Simulation summary

single B_Al defect 5.7 Å beneath the Al-terminated NiAl(100) surface; rev-vdW-DF2; Δz of B from the topmost clean-surface atoms (positive outward): -5.78 Å; off-site relaxation distance of boron: 0.05 Å; minimum B–Ni interatomic distance: 2.27 Å; QTAIM charge of B: -0.21 e; maximum atomic displacement d_max in the host: 0.25 Å